| formula | case | functional | remark | result |
|---|---|---|---|---|
| (0001) surface of β-Si₃N₄ covered by 6.0 NH₂ and 6.0 NH per nm² | reaction N-SiH(NMe2)2* + NH3 → N-SiH(NH2)(NMe2)* + HNMe2 (co-reactant's ligand exchange; following N-H* + SiH(NMe2)3 → N-SiH(NMe2)2* + HNMe2; the grafted Si is bonded to one NH of the surface), periodic surface cell, 1.50 nm² | transition-state theory on ωB97M-V//r2SCAN+rVV10 with a CCSD(T) cluster correction | r2SCAN+rVV10 missed its lab check on barriers | log10(k/s⁻¹) from the adsorbed state at 300 °C -4.3; log10(k/s⁻¹) from the adsorbed state at 400 °C -2.0 |
| otherwise clean Si(001)-2×1, with one C atom in the nearest like top site that isn't bonded to the site | reaction SiH2Cl* → SiHCl* + H* (decomposition of an adsorbed fragment; the group's H moves to a surface Si atom that is three or more bonds from its site, and its Si atom bonds to a surface C atom that is two bonds from its site) at the two atoms of one dimer (Si-SiH2Cl and Si-Cl), 2.36 nm² cell | transition-state theory on RPBE//r2SCAN+rVV10 | r2SCAN+rVV10 missed its lab check on barriers; a lower path may exist; the reference surface relaxed to a lower form | log k (base 10, s⁻¹), 400 °C 1.6; log k (base 10, s⁻¹), 600 °C 4.1; log k (base 10, s⁻¹), 800 °C 5.7; log k (base 10, s⁻¹), 1000 °C 6.8 |
| α-cristobalite SiO2(101) with 4.9 single silanols per nm² | etch step (*O)3TiF + HF(g) + H2O(g) → (*O)2TiF2···*OH + H2O(g) (HF adding across the Ti-O back bond, with H2O as the proton's relay; Ti in place of the reacting Si atom), 1.63 nm² cell | transition-state theory on RPBE//r2SCAN+rVV10 | r2SCAN+rVV10 missed its lab check on barriers; a lower adsorbed state, with the proton already passed, may exist; the products lie above the transition state | log10(k/s⁻¹) for barrier crossing from the adsorbed state at 25 °C 8.2; log10(k/s⁻¹) for barrier crossing from the adsorbed state at 250 °C 10.0; log10(k/s⁻¹) for barrier crossing from the adsorbed state at 600 °C 11.0 |
| clean strained Si(001)-(2×1), ε_∥ = +1.5% | reaction AsH3(g) → AsH2* + H* (dissociative adsorption) at the two atoms of one dimer (bare Si and bare Si), periodic surface cell, 2.44 nm² | transition-state theory on rev-vdW-DF2//r2SCAN+rVV10 | r2SCAN+rVV10 missed its lab check on barriers | log10(k/s⁻¹) from the adsorbed state at 800 °C 10.5; log10(k/s⁻¹) from the adsorbed state at 1000 °C 10.9 |
| clean Si(001)-2×1, strained by +1.5% in its plane | reaction Al (second layer) + Si (top layer) → Al (top layer) + Si (second layer) (direct exchange between the top two layers; the two bonded atoms swap places directly, with no adatom or vacancy to help), 2.44 nm² cell | transition-state theory on r2SCAN+rVV10 | not checked against measurements; a bare dimer is flat rather than buckled in some state; on this stretched face a flat dimer may be lower | log k (base 10, s⁻¹), 400 °C 1.2; log k (base 10, s⁻¹), 600 °C 4.1; log k (base 10, s⁻¹), 800 °C 5.9; log k (base 10, s⁻¹), 1000 °C 7.1 |
| clean (110) surface of GaAs | reaction MoO2Cl2 → MoO2Cl* + Cl* (dissociative adsorption), periodic surface cell, 1.35 nm² | transition-state theory on RPBE//r2SCAN+rVV10 | r2SCAN+rVV10 missed its lab check on barriers | log10(k/s⁻¹) from the adsorbed state at 100 °C 7.5 |
| clean InN(10-10) surface | reaction Ga (adatom) + In (top layer) → Ga (top layer) + In (adatom) (an adatom's exchange into the top layer), periodic surface cell, 1.61 nm² | transition-state theory on r2SCAN+rVV10 | not checked against measurements | log k (base 10, s⁻¹), 400 °C 4.2; log k (base 10, s⁻¹), 550 °C 5.6; log k (base 10, s⁻¹), 700 °C 6.5 |
| bare Ge(100) with tilted surface dimers in a p(2×2) arrangement | etch step (*Ge)2(*GeF)GeF → (*Ge)2GeF2 + *Ge (F moving from its neighbour; once the site has reacted with 1 F2), 1.28 nm^2 surface supercell | transition-state theory on RPBE//r2SCAN+rVV10 | r2SCAN+rVV10 missed its lab check on barriers | base-10 logarithm of the rate constant over the barrier, in s⁻¹, at 25 °C -9.5; base-10 logarithm of the rate constant over the barrier, in s⁻¹, at 250 °C 0.1; base-10 logarithm of the rate constant over the barrier, in s⁻¹, at 600 °C 5.2 |
| Re(0001) with 5.7 Cl per nm² on its terrace | etch step *ReCl3 + *Cl → ReCl4(g) (the Re is an adatom, and takes Cl from the terrace), 1.05 nm² cell | transition-state theory on rev-vdW-DF2//r2SCAN+rVV10 | not checked against measurements; the products lie above the transition state | base-10 logarithm of the rate constant over the barrier, in s⁻¹, at 25 °C 9.5; base-10 logarithm of the rate constant over the barrier, in s⁻¹, at 250 °C 10.9; base-10 logarithm of the rate constant over the barrier, in s⁻¹, at 600 °C 11.6 |
| clean Si(001)-2×1, strained by +3.0% in its plane | reaction Ge (adatom) + Si (top layer) → Ge (top layer) + Si (adatom) (an adatom's exchange into the top layer), 2.51 nm² cell | transition-state theory on rev-vdW-DF2//r2SCAN+rVV10 | not checked against measurements; a bare dimer is flat rather than buckled in some state; its electronic state is in doubt; on this stretched face a flat dimer may be lower | log₁₀ of the first-order rate constant for crossing the barrier from the start of the path, in s⁻¹, at 400 °C 3.4; log₁₀ of the first-order rate constant for crossing the barrier from the start of the path, in s⁻¹, at 600 °C 5.6; log₁₀ of the first-order rate constant for crossing the barrier from the start of the path, in s⁻¹, at 800 °C 7.0; log₁₀ of the first-order rate constant for crossing the barrier from the start of the path, in s⁻¹, at 1000 °C 8.0 |
| bare Mo(110) surface | reaction SiCl4 → SiCl3* + Cl* (dissociative adsorption), periodic surface cell, 1.12 nm² | transition-state theory on r2SCAN+rVV10 | this method missed its lab check on barriers | log10(k/s⁻¹) from the adsorbed state at 100 °C 11.6; log10(k/s⁻¹) from the adsorbed state at 200 °C 11.8; log10(k/s⁻¹) from the adsorbed state at 300 °C 11.9; log10(k/s⁻¹) from the adsorbed state at 400 °C 12.0 |
| clean Si(001)-2×1 whose outermost atomic layer is Ge | reaction Sn (adatom) + Ge (top layer) → Sn (top layer) + Ge (adatom) (an adatom's exchange into the top layer), periodic surface cell, 2.36 nm² | transition-state theory on RPBE//r2SCAN+rVV10 | not checked against measurements; a spin crossing wasn't calculated; its electronic state is in doubt | log k (base 10, s⁻¹), 400 °C 5.7; log k (base 10, s⁻¹), 600 °C 7.4; log k (base 10, s⁻¹), 800 °C 8.4; log k (base 10, s⁻¹), 1000 °C 9.1 |
| bare W(110) surface | reaction WF5* → WF4* + F* (further dissociation; following WF6 → WF5* + F*; the grafted W is bonded to four W of the surface), periodic surface cell, 1.13 nm² | transition-state theory on RPBE//r2SCAN+rVV10 | not checked against measurements | log k (base 10, s⁻¹), 100 °C 7.9; log k (base 10, s⁻¹), 200 °C 8.8; log k (base 10, s⁻¹), 300 °C 9.4; log k (base 10, s⁻¹), 400 °C 9.8 |
| amorphous InGaZnO4 with 6.9 OH per nm² | reaction O-Sn(iPr)(NMe2)2* + H2O → O-Sn(iPr)(NMe2)(OH)* + HNMe2 (co-reactant's ligand exchange; following O-H* + Sn(iPr)(NMe2)3 → O-Sn(iPr)(NMe2)2* + HNMe2; the grafted Sn is bonded to two O of the surface), 1.16 nm² cell | transition-state theory on r2SCAN+rVV10 | this method missed its lab check on barriers; one patch of a glass that a learned potential made | log10(k/s⁻¹) from the adsorbed state at 300 °C 7.7; log10(k/s⁻¹) from the adsorbed state at 400 °C 8.5 |
| hydroxylated m-HfO₂(001) with 7.6 bridging OH groups per nm² | reaction O-H* + ZnEt2 → O-ZnEt* + C2H6 (first ligand exchange), periodic surface cell, 1.06 nm² | transition-state theory on rev-vdW-DF2//r2SCAN+rVV10 | r2SCAN+rVV10 missed its lab check on barriers | log10(k/s⁻¹) from the adsorbed state at 300 °C 8.7; log10(k/s⁻¹) from the adsorbed state at 400 °C 9.3 |
| otherwise adsorbate-free Al₀.₂₅Ga₀.₇₅N(10-10) surface | reaction H* + H* → H2(g) (recombinative desorption) at two bonded surface atoms (Ga-H and N-H), periodic surface cell, 1.29 nm² | transition-state theory on ωB97M-V//r2SCAN+rVV10 | r2SCAN+rVV10 missed its lab check on barriers; one random arrangement of the alloy | log k (base 10, s⁻¹), 700 °C 0.1; log k (base 10, s⁻¹), 900 °C 2.4; log k (base 10, s⁻¹), 1100 °C 4.0 |
| hydroxylated m-ZrO₂(-111) with 4.5 bridging OH groups per nm² | reaction O-Zr(C5H5)(NMe2)2* + H2O → O-Zr(C5H5)(NMe2)(OH)* + HNMe2 (co-reactant's ligand exchange; following O-H* + ZrCp(NMe2)3 → O-Zr(C5H5)(NMe2)2* + HNMe2; the grafted Zr is bonded to two O of the surface), periodic surface cell, 1.33 nm² | transition-state theory on RPBE//r2SCAN+rVV10 | r2SCAN+rVV10 missed its lab check on barriers; a higher saddle may lie on the way; the barrier may be largely the molecule's release from another site | log10(k/s⁻¹) from the adsorbed state at 400 °C 1.1 |
| otherwise clean GaN(10-10) | reaction In(CH3)2* → InCH3* + CH3* (decomposition of an adsorbed fragment; the group's CH3 moves to a surface Ga atom that is three or more bonds from its site, and its In atom bonds to a surface N atom that is two bonds from its site) at two bonded surface atoms (Ga-H and N-In(CH3)2), 1.32 nm² cell | transition-state theory on rev-vdW-DF2//r2SCAN+rVV10 | r2SCAN+rVV10 missed its lab check on barriers; the surface rearranged as it relaxed | log k (base 10, s⁻¹), 700 °C 11.4; log k (base 10, s⁻¹), 900 °C 11.5; log k (base 10, s⁻¹), 1100 °C 11.6 |
| (111) surface of platinum carrying 0.9 Br per nm² on the terrace | etch step *Pt + *Br → PtBr(g) (the Pt is an adatom, and takes Br from the terrace), 1.07 nm^2 surface supercell | transition-state theory on rev-vdW-DF2//r2SCAN+rVV10 | not checked against measurements; another form of the site takes a further ligand with no barrier; its electronic state is in doubt; the products lie above the transition state; the saddle may be that of another motion | base-10 logarithm of the rate constant over the barrier, in s⁻¹, at 25 °C 9.4; base-10 logarithm of the rate constant over the barrier, in s⁻¹, at 250 °C 10.8; base-10 logarithm of the rate constant over the barrier, in s⁻¹, at 600 °C 11.6 |
| bare Rh(111) | reaction H2O → OH* + H* (dissociative adsorption), 0.99 nm² cell | transition-state theory on rev-vdW-DF2//r2SCAN+rVV10 | r2SCAN+rVV10 missed its lab check on barriers; its electronic state is in doubt; r2SCAN+rVV10's magnetism here may be an artefact | log10(k/s⁻¹) from the adsorbed state at 300 °C 6.0; log10(k/s⁻¹) from the adsorbed state at 400 °C 6.9 |
| fivefold site on the (01-12) surface of GaF₃ | ligand transfer F* + SiHCl(CH3)2 → Cl* + SiHF(CH3)2, which hands Cl to a top Ga atom (originally bonded to 5 F), 2.01 nm^2 surface supercell | transition-state theory on r2SCAN+rVV10 | this method missed its lab check on barriers | log10(k/s⁻¹) from the adsorbed state at 150 °C 6.2; log10(k/s⁻¹) from the adsorbed state at 250 °C 7.4; log10(k/s⁻¹) from the adsorbed state at 350 °C 8.1 |
| bare AlN(10-10) | etch step *NH + HBr(g) → Br (on 1 Al) + *NH-H (HBr splitting its H-Br bond; once the site has reacted with 1 HBr), 0.93 nm² cell | transition-state theory on r2SCAN+rVV10 | not checked against measurements | log10(k/s⁻¹) for barrier crossing from the adsorbed state at 25 °C 7.2; log10(k/s⁻¹) for barrier crossing from the adsorbed state at 250 °C 9.4; log10(k/s⁻¹) for barrier crossing from the adsorbed state at 600 °C 10.6 |
| clean silicon (001) 2×1 surface with one antimony atom just beneath the site | reaction AsH3(g) → AsH2* + H* (dissociative adsorption) at the two atoms of one dimer (bare Si and bare Si), periodic surface cell, 2.36 nm² | transition-state theory on r2SCAN+rVV10 | this method missed its lab check on barriers; its electronic state is in doubt | log10(k/s⁻¹) from the adsorbed state at 400 °C 8.1; log10(k/s⁻¹) from the adsorbed state at 600 °C 9.2; log10(k/s⁻¹) from the adsorbed state at 800 °C 9.9; log10(k/s⁻¹) from the adsorbed state at 1000 °C 10.4 |
| H-passivated Si(001)-2×1, except at the reaction site, with a single subsurface Sn atom just below that site | reaction Si2H6(g) → SiH3* + SiH3* (dissociative adsorption) at the two atoms of one dimer (bare Si and bare Si), periodic surface cell, 2.36 nm² | transition-state theory on HSE06-D3(BJ)//r2SCAN+rVV10 | r2SCAN+rVV10 missed its lab check on barriers | log10(k/s⁻¹) from the adsorbed state at 800 °C 10.0; log10(k/s⁻¹) from the adsorbed state at 1000 °C 10.5 |
| otherwise clean Si(001)-2×1 with one P atom in the nearest like top site not bonded to the site | reaction SiH3* → SiH2* + H* (decomposition of an adsorbed fragment; the group's H moves to a surface Si atom that is three or more bonds from its site, and its Si atom bonds to a surface Si atom that is two bonds from its site) at the two atoms of one dimer (Si-SiH3 and Si-H), periodic surface cell, 2.36 nm² | transition-state theory on HSE06-D3(BJ)//r2SCAN+rVV10 | r2SCAN+rVV10 missed its lab check on barriers; a bare dimer is flat rather than buckled in some state | log k (base 10, s⁻¹), 400 °C 5.0; log k (base 10, s⁻¹), 600 °C 6.7; log k (base 10, s⁻¹), 800 °C 7.8; log k (base 10, s⁻¹), 1000 °C 8.5 |